Simulation summary

| Formula | Space group | Case | Functional | Remark | Result |
|---|---|---|---|---|---|
| MgO | - | O_i center, net spin 0 μB at charge 0 and 1 μB at charge -1 | r²SCAN | one charge is never the lowest (negative U) | mass-weighted lattice relaxation ΔQ between the 0 and -1 charge states 1.89 amu^½ Å; max. atomic displacement, 0/-1 0.24 angstrom |
| a-SiO2 with OH:Si = 1:6 (Si36O75H6 cell) | - | reaction Si-O + H2S → Si-SH + H-O of one molecule with one Si-O bond, at one 1.61 Å bond picked as typical, with the attacked Si bonded to 4 O, and the leaving O to 2 Si at an angle of 150° to the bond | PBE0-D3(BJ) on r²SCAN+rVV10 geometries | not checked against measurements; the glass is a bond-switching model | energy of the unreacted molecule adjacent to the bond vs. the isolated molecule and guest-free glass -0.48 eV |
| the aqueous cleavage of the Zr-O bond of ZrF3-OZr(OH)3 (a cluster model of ZrO2) by H2O2 (keeping its O-O bond) | - | 3 further explicit waters, etchant at 1 mol/L, a path on which the metal first binds the new group | ωB97M-V/SMD//B3LYP-D4 | this method missed its lab check; the metal has fewer neighbors than in many solids, so may react far more easily than its film; the metal may hold too few waters; ωB97M-V's barriers on metals are below measured ones; forms with a further bridge, which can be much lower, were left out | ΔG‡(25 °C, largest rise from reactants or any earlier minimum) 56.0 kJ mol⁻¹; lg(k/s⁻¹) per bond from Eyring theory at 25 °C and c(etchant) = 1 mol/L 3.0 |
| zircon-type HfO4Si | - | Ni_i center | DD-RSH-CAM | a lower state may be missing; less sure for a partly filled d or f shell; the carriers may be the host's own; a charge may not be stable; this method missed its lab check | charge-state transition level (-4/-2) referenced to the VBM 8.13 eV; charge-state transition level (-4/-2) under the CBM 0.77 eV |
| N/Ru(10-10) with 2.2 N atoms nm⁻² adsorbed on the originally clean surface | - | reaction N(g) → N(surface), 0.92 nm² cell | RPBE//r²SCAN+rVV10 | r2SCAN+rVV10 missed its lab check; r2SCAN+rVV10's magnetism here may be an artefact | average reaction energy from zero to this coverage -5.37 eV |
| OZn | - | (N_O + Ag_Zn) complex, charge +2, spin 1, about Cs symmetry, nucleus: N with 1 O at 1.26 Å, 1 Zn at 2.05 Å and 1 Ag at 2.13 Å, part of the defect and with the most spin | r²SCAN on HSE06 geometries | - | CQ(¹⁴N) 2.24 MHz; net spin within the atom's Voronoi cell 1.062 electrons |
| TiAlN2 | I41/amd | Ar trapped at a vacancy of N | r²SCAN | not checked against measurements; the small cell strains the interstitial, raising its energy | log10 of the vacancy concentration per host atom required to trap 50% of the Ar at 100 °C -81.4; log10 of the vacancy concentration per host atom required to trap 50% of the Ar at 400 °C -45.2; log10 of the vacancy concentration per host atom required to trap 50% of the Ar at 800 °C -28.4 |
| amorphous In-Ga-Zn oxide (In:Ga:Zn = 5:1:6) | - | O atom (bonded to 4 In; 3.99 Å from the defect) at interstitial H (charge +1; as a hydroxyl; nearest metals Zn at 2.4 Å, Ga at 2.5 Å, In at 2.7 Å, In at 2.7 Å and In at 3.0 Å) | HSE06 on r²SCAN geometries | such values missed their lab check; a learned potential made the glass; includes a lasting rearrangement of the glass | ¹⁷O quadrupolar coupling constant C_Q 1.91 MHz |
| the asymmetric 69° grain boundary (-3 -7 5)/(3 -1 11) in L10 TiAl | - | - | r²SCAN | without spin, though a magnetic state lies lower | distance from the center of the largest interstitial hole to the nearest nucleus 2.30 angstrom |
| Au | #225 | W diffusion via vacancies, on Au's site, paired with a vacancy of Au | PBEsol on r²SCAN geometries | - | magnetic moment of W in the lowest-energy state 0 Bohr magnetons |
| amorphous In-Zn oxide (In:Zn = 1:2) | - | O atom (bonded to 1 In and 3 Zn; 3.02 Å from the defect) at an O vacancy holding one H (charge -1; as H on metal; the missing O was bonded to 4 Zn; nearest metals Zn at 1.8 Å, Zn at 1.8 Å, Zn at 2.0 Å, Zn at 2.1 Å and Zn at 2.9 Å) | r²SCAN | such values missed their lab check; a learned potential made the glass; it may ionize in a larger cell; metals trap two of the electrons, and in HSE06 such forms are almost never as stable as charge +1 | ¹⁷O quadrupolar coupling constant C_Q 1.38 MHz; asymmetry ηQ of the quadrupole coupling tensor 0.76 |
| amorphous SnO2 | - | reaction Sn-O + H2 → Sn-H + H-O of one molecule with one Sn-O bond, at one 2.03 Å bond picked as typical, with the attacked Sn bonded to 6 O, and the leaving O to 3 Sn at angles of 107° and 127° to the bond | r²SCAN on r²SCAN+rVV10 geometries | barely checked against measurements; a learned potential made the glass; probably about 0.2 eV too low, to judge by coupled cluster on molecules; the search is unsure in glasses with a metal; reducing the cations instead may be far more favourable; the attacked bond doesn't fully break | ΔE‡ (relative to the separated gas molecule and glass) 2.24 eV; reaction barrier measured from the molecule's most stable state beside the bond 1.76 eV |